Computed values

* a 6-atom Nb cluster on W(110), lowest form found, unreacted with the surface: r2SCAN+rVV10 (remark: this method missed its lab check) energy gain per atom on clustering of isolated adatoms (positive if clustering is favourable) 0.49 eV, reaction energy for cluster(N) → cluster(N−1) + isolated adatom, all adsorbed 0.86 eV, energy per atom relative to the bulk metal -0.06 eV, E<sub>bind</sub> per atom, free-atom reference (positive = stable) 6.82 eV, fragmentation energy into adsorbed clusters of 4 and 2 atoms 0.90 eV, fragmentation energy into adsorbed clusters of 3 and 3 atoms 0.88 eV
* GaP (space group F-43m), coherent twin boundary on (111), a rotation twin, under 2% tensile biaxial strain in the plane: PBEsol on r2SCAN geometries fault-induced potential step ΔV (electron potential energy), crossing towards the cation face 0.000 eV
* initially bare NiAl(110), after adsorbing 1.1 O per nm², removal of one surface atom as NiO(g), 0.92 nm² cell: RPBE//r2SCAN+rVV10 (remark: not checked against measurements; an upper bound) removal energy at the easiest site found, with any ligands taken from the surface 6.17 eV
* CaF<sub>2</sub> (space group Fm-3m, #225), tungsten substituting for calcium: HSE06 distance between W and its nearest neighbor F in the +4 charge state 1.89 Å, tungsten displacement from the lattice site in the +4 charge state 0.03 Å, distance between W and its nearest neighbor F in the +3 charge state 1.98 Å, tungsten displacement from the lattice site in the +3 charge state 0.03 Å, distance between W and its nearest neighbor F in the +2 charge state 2.09 Å, tungsten displacement from the lattice site in the +2 charge state 0.00 Å
* aqueous cleavage of the Si-C bond of Si(OH)3-CH2Cl (a cluster model of a low-k film, as made or after a plasma) by HF, 3 additional explicit water molecules, 1 M etchant, associative mechanism: ωB97M-V/SMD//B3LYP-D4 (remark: this method missed its lab check) ΔE‡_elec(gas) contribution to ΔG‡ (25 °C) 74.2 kJ mol⁻¹, implicit solvation contribution to the free energy barrier at 25 °C 13.4 kJ mol⁻¹, ΔZPE term of the free-energy barrier ΔG‡ at 25 °C 6.7 kJ mol⁻¹, finite-temperature enthalpy correction to the Gibbs free energy barrier (without ZPVE) at 25 °C -2.0 kJ mol⁻¹, entropy term (-TΔS) of the free energy barrier at 25 °C 54.5 kJ mol⁻¹
* adlayer of Cl atoms on Mo/Si-terminated t-MoSi<sub>2</sub>(110), cell cross-section 1.25 nm^2: optB88-vdW//rev-vdW-DF2 (remark: not checked against measurements; the surface itself rearranges) mean formation energy per adsorbate at 12.0 per nm², against Cl<sub>2</sub>(g) -1.46 eV
* subsurface H_i in WSi<sub>2</sub>(112) (tetragonal, Si termination), H areal density 1.2 nm⁻², energetically preferred site in the top 2.15 Å of the solid: rev-vdW-DF2 max. host atom displacement 0.53 Å, elastic energy of the host crystal 0.47 eV
* solid Fe(C8H18N)2 (C8H18N has SMILES CC(C)(C)[N-]C(C)(C)C), P212121 molecular crystal, primitive cell of 4 formula units: r2SCAN+rVV10//rev-vdW-DF2 (remark: the same calculation in rev-vdW-DF2 missed its lab check on differences between like compounds; the crystal's structure is less sure, from a coarse mesh) sublimation energy at 0 K without ZPE 134.7 kJ mol⁻¹, Δ<sub>sub</sub>H at 298 K (approximated by static Δ<sub>sub</sub>E − 2RT) 129.7 kJ mol⁻¹
* gaseous Mg(dmap)2, dmap: 1-dimethylamino-2-propoxo: PBE0-D3(BJ) Mg-O bond length (central atom to ligand) 1.879 Å, Mg-N bond length (central atom to ligand) 2.172 Å, central Mg atomic charge from intrinsic atomic orbitals 1.64 e, Bader charge of the central Mg atom 1.73 e
* the aqueous cleavage of the Ge-O bond of Ge(OH)3-OSiH3 (a cluster model of SiGe's oxide) by acetic acid, 3 further explicit waters, etchant at 1 mol/L, associative path: r2SCAN-D4/SMD//B3LYP-D4 (remark: this method missed its lab check) ΔG‡ at 25 °C (maximum rise in G from the reactants or any prior minimum) 46.0 kJ mol⁻¹, lg(k/s⁻¹) per bond from Eyring theory at 25 °C and c(etchant) = 1 mol/L 4.7
* diamond cubic Si (space group Fd-3m), Zn on Si's site next to interstitial Fe, net spin 4 μB at charge 0 and 3 μB at charge -1: HISS (remark: from an extrapolated curve; such barriers missed their lab check, and real ones can be far lower) ΔE<sub>b</sub> for electron capture, q = 0 (classical, from potential energy curves along the configuration coordinate) 0.35 eV
* SiH2Cl2 adsorbed on Si-terminated MnP-type RhSi(011) (axes b < a < c): rev-vdW-DF2 (remark: this method missed its lab check; some starts fell apart, so it may be short-lived) adsorption energy E<sub>ads</sub> (negative = bound) -0.47 eV, formation energy relative to HCl(g), SiH<sub>4</sub>(g) and H<sub>2</sub>(g) -2.06 eV
* rhombohedral LaAlO<sub>3</sub>, tin substituting for lanthanum, each chemical potential set to the energy per atom of the pure element: HSE06 (remark: a hybrid suits this metal reservoir poorly; not checked against measurements) formation energy ΔE<sub>f</sub> with the Fermi level at the center of the bandgap 7.26 eV, energetically most favorable charge state, Fermi level halfway between VBM and CBM -1 e, formation energy at the VBM for charge state +1 5.18 eV, formation energy at the VBM for charge state -1 9.97 eV
* surface step RhCl(CO)<sub>2</sub>* + H* → Rh(CO)<sub>2</sub>* + HCl* on the (111) face of rhodium: harmonic transition-state theory on r2SCAN+rVV10//rev-vdW-DF2 (remark: the same calculation in rev-vdW-DF2 missed its lab check on barriers; no saddle, and the path may rise further; the slab's lower magnetic state isn't used) log10 of the forward reaction rate per site in s⁻¹ at unit coverages and 200 °C -5.5, log10 of the forward reaction rate per site in s⁻¹ at unit coverages and 300 °C -1.8, log10 of the forward reaction rate per site in s⁻¹ at unit coverages and 400 °C 0.8, common logarithm of the rate constant of the back reaction in s⁻¹ per site, at 300 °C and unit coverages 9.5
* hydroxylated (-111) surface of monoclinic HfO<sub>2</sub>, bearing 2.3 terminal and 2.3 bridging OH groups per square nanometre, reaction O-H* + O-Hf(NEt2)3* → (O)2Hf(NEt2)2* + HNEt2 (later ligand exchange; following O-H* + Hf(NEt2)4 → O-Hf(NEt2)3* + HNEt2; the grafted Hf is bonded to two O of the surface), periodic surface cell, 1.31 nm²: rev-vdW-DF2//r2SCAN+rVV10 (remark: not checked against measurements) reaction energy to the separated products 0.96 eV, energy change of reaction to the separated products at the most favorable site identified 0.35 eV, reaction energy, final state = products on the surface before desorption 0.15 eV, E<sub>des</sub> of the gaseous product 0.82 eV
* gas-phase reaction BCl2(NHEt) → BHCl2 + HN=CHMe: transition-state theory on ωB97M(2)//PBE0-D3(BJ) (remark: not checked against measurements) log10 k∞ (s⁻¹) at 200 °C -14.5, log10 k∞ (s⁻¹) at 300 °C -9.7, log10 k∞ (s⁻¹) at 400 °C -6.3
* a-InGaZnO<sub>4</sub> (low density, 5.53 g/cc), O atom (of a hydroxyl; neighbours Zn at 2.03 Å (which has 4 O), Zn at 2.05 Å (4 O), In at 2.47 Å (6 O); H at 0.968 Å; 0.97 Å from the defect) at interstitial H (charge +1; as a hydroxyl; nearest metals Zn at 2.5 Å, Zn at 2.5 Å, In at 2.8 Å, Zn at 3.4 Å and In at 3.5 Å): LAK ΔSCF on r2SCAN geometries (remark: a learned potential made the glass; without the cell's charged background, about 0.2 eV higher per unit of positive charge) core-electron binding energy shift ΔCEBE of O 1s from the O mean in the defect-free film 1.81 eV
* Mo(CH2CHCH2)Cp(CO)2 adsorbed on Mo(110) precovered with 4.6 O per nm², cell cross-section 1.75 nm^2: RPBE//rev-vdW-DF2 (remark: the same calculation in rev-vdW-DF2 missed its lab check on clean surfaces; it may split as it lands) adsorption energy difference from the bare surface (positive if weaker) 0.75 eV
* the aqueous conversion of [Hg(C6H5N3)(OH)(H2O)2]⁺ (distorted seesaw, singlet, ligand bound by 1 ring N, protonated at ring N) to [Hg(C6H5N3)(OH)]⁺ (linear, singlet, ligand bound by 1 ring N, protonated at ring N), balanced by liquid water; ligand, in any protonation state: benzotriazole: r2SCAN-D4/SMD//B3LYP-D4 with no outer waters (remark: not checked against measurements) standard Gibbs energy change at 25 °C -8.8 kJ mol⁻¹
* zircon-type HfSiO<sub>4</sub>, molybdenum substituting for hafnium: r²SCAN (remark: the spin is unsure) no. of unpaired e⁻ (charge +2) 0.0, no. of unpaired e⁻ (charge +1) 1, no. of unpaired e⁻ (charge 0) 2, no. of unpaired e⁻ (charge -1) 3, no. of unpaired e⁻ (charge -4) 2, m<sub>loc</sub>(Mo), q = +1, PAW-sphere projection 0.87 Bohr magnetons
* gas-phase dissociative electron attachment e⁻ + Mo(NtBu)Br2 → MoBr2⁻ + NtBu: PBE0-D3(BJ)//ωB97X-D3(BJ) (remark: not checked against measurements) thermodynamic energy threshold E<sub>thr</sub> at 0 K 2.20 eV
* rutile TiO2 with 2 Al for Ti and 1 O vacancy in 8 formula units, lowest arrangement found, (101) film strained 50% of the way to the lattice of RuO2, space group P1, the ideal rutile cell's axes: PBEsol (remark: the same calculation in r2SCAN+rVV10 missed its lab check; r2SCAN+rVV10 missed a lab check of how strain shifts anatase's soft mode; undoped rutile TiO2 comes out much too soft) frequency of the a-polarised soft phonon 265 1/cm, soft phonon frequency for polarization along b 265 1/cm, soft-mode frequency along the c axis 128 1/cm, soft-mode share of the a-axis lattice permittivity 0.18, soft-mode dielectric strength normalised to the sum over all polar phonons (E ∥ b) 0.15, soft-mode dielectric strength normalised to the sum over all polar phonons (E ∥ c) 0.36
* surface-hydroxylated α-Al<sub>2</sub>O<sub>3</sub>(0001) with bridge-bonded OH at an areal density of 15.3 nm⁻², band of the O-H stretch of hydrogen-bonded OH bonded to two Al (one mode per cell) at the reacting site after the step O-H* + O-HfCl3* → (O)2HfCl2* + HCl (earlier: HfCl4 binds at O-H and loses Cl as HCl), supercell cross-section 1.4 nm²: PBEsol (remark: not checked against measurements; the product may have lower forms) integrated IR absorption intensity per cell, polarised along the surface normal 0.3 km/mol
* F-covered Al(110) at a coverage of 2.2 F atoms/nm², starting from the clean surface, reaction HF(g) → F(surface) + 1/2 H2(g), 0.90 nm^2 surface supercell: r2SCAN+rVV10 (remark: this method missed its lab check) mean energy of reaction for building up this coverage from zero -1.73 eV
* reaction CHF<sub>2</sub>CHF(g) + e⁻ → C<sub>2</sub>HF<sub>3</sub>(g) + H⁻(g), parent molecule: 1,2,2-trifluoroethyl radical: r2SCAN-D4//ωB97X-D3(BJ) (remark: not checked against measurements) thermodynamic energy threshold E<sub>thr</sub> at 0 K 1.29 eV
* gas-phase reaction ZnMe(NHiPr) → ZnHMe + HN=CMe2: ωB97M-V//PBE0-D3(BJ) (remark: not checked against measurements) enthalpy of activation at 298 K (one step) 159.4 kJ mol⁻¹, Gibbs activation energy of the one-step reaction at 298 K and 1 bar 164 kJ mol⁻¹, Gibbs activation energy of the one-step reaction at 500 K and 1 bar 167 kJ mol⁻¹, Gibbs activation energy of the one-step reaction at 700 K and 1 bar 169 kJ mol⁻¹
* InGaZnO<sub>4</sub> (space group R3m) doped with 3.1×10²¹ cm⁻³ W on 25% of the In sites, non-SOC calculation, crystal with distinct Ga and Zn layers, ordered array of charge-neutral dopants, undoped lattice constants from r2SCAN: HSE06 on r2SCAN geometries (remark: this method missed its lab check; dopant states pin the Fermi level, so the carrier count is an estimate) theoretical energy gap change due to doping, between the band edges of host character 0.298 eV
* C substituting for Si at the Σ5 (310)[001] symmetric tilt grain boundary in fluorite NiSi2, one solute atom per 0.92 nm²: PBEsol (remark: not checked against measurements) lowest segregation energy, referenced to a substitutional site in bulk NiSi<sub>2</sub> (negative values favour segregation) -2.24 eV
* MgO, zirconium substituting for magnesium, charge state +2: r²SCAN isotropic on-site force constant of Zr 28.2 eV/Å²
* acetylacetonate adsorbed on Ru(10-11), 0.93 nm² cell, acac: acetylacetonate: rev-vdW-DF2 (remark: not checked against measurements) average formation energy per adsorbate at a coverage of 1.1 nm⁻², relative to gas-phase CH<sub>4</sub>, H<sub>2</sub>O and H<sub>2</sub> 2.97 eV, average formation energy per adsorbate at a coverage of 2.2 nm⁻², relative to gas-phase CH<sub>4</sub>, H<sub>2</sub>O and H<sub>2</sub> 3.24 eV, average formation energy per adsorbate at a coverage of 3.2 nm⁻², relative to gas-phase CH<sub>4</sub>, H<sub>2</sub>O and H<sub>2</sub> 3.73 eV, average formation energy per adsorbate at a coverage of 4.3 nm⁻², relative to gas-phase CH<sub>4</sub>, H<sub>2</sub>O and H<sub>2</sub> 4.39 eV
* boron-doped wurtzite GaN (16.7% of cation sites), (0001) film, ε<sub>xx</sub> = ε<sub>yy</sub> = -3%, single SQS cell (Ga<sub>40</sub>B<sub>8</sub>N<sub>48</sub>): r2SCAN+rVV10 mean Born effective charge of gallium at right angles to the c axis 2.58 e, mean Z*<sub>33</sub> of Ga (3 ∥ c) 2.75 e, mean Born effective charge of boron at right angles to the c axis 2.35 e, mean Z*<sub>33</sub> of B (3 ∥ c) 2.49 e, mean Born effective charge of nitrogen at right angles to the c axis -2.54 e, mean Z*<sub>33</sub> of N (3 ∥ c) -2.71 e
* gas-phase dissociation Mo(NtBu)F → Mo(NtBu) + F: B2GP-PLYP-D3(BJ)//ωB97X-D3(BJ) (remark: not checked against measurements; a ground state's spin is unsure; spin-contaminated) bond cleavage energy at 0 K 6.24 eV